Simulation summary

At the mTASK level, InYSb₂S₈ [C2/m, monoclinic] shows a mh* (harmonic average over directions) of 1.339 m0.